We ran vdW-DF-cx on 3R-NbSe2 (R3m) and found that its depth of the highest occupied state below the vacuum level in an isolated layer is 5.63 eV, its vacuum level difference across the freestanding monolayer is 0.00 eV, its calculated ΔEg (free-standing 1L − bulk) is 0.00 eV, its 2D magnetization M2D of a freestanding layer is 0 μB per nm² and its exfoliation energy per unit area is 27.7 meV/Å^2.

We ran r2SCAN+rVV10 on 3R-CS2Ta2 and found that its depth of the highest occupied state below the vacuum level in an isolated layer is 5.58 eV, its vacuum level difference across the freestanding monolayer is 0.00 eV, its calculated ΔEg (free-standing 1L − bulk) is 0.00 eV, its 2D magnetization M2D of a freestanding layer is 0 μB per nm² and its exfoliation energy per unit area is 24.6 meV/Å^2.

We ran r2SCAN+rVV10 on LaAlCl (P-3m1) and found that its depth of the highest occupied state below the vacuum level in an isolated layer is 4.21 eV, its 2D magnetization M2D of a freestanding layer is 0 μB per nm², its calculated ΔEg (free-standing 1L − bulk) is 0.00 eV and its vacuum level difference across the freestanding monolayer is 0.00 eV.

We ran r2SCAN+rVV10 on rhombohedral GaInS4Zn (R3m) and found that its depth of the highest occupied state below the vacuum level in an isolated layer is 5.38 eV, its vacuum level difference across the freestanding monolayer is 2.68 eV, its calculated ΔEg (free-standing 1L − bulk) is -0.32 eV, its 2D magnetization M2D of a freestanding layer is 0 μB per nm² and its exfoliation energy per unit area is 36.7 meV/Å^2.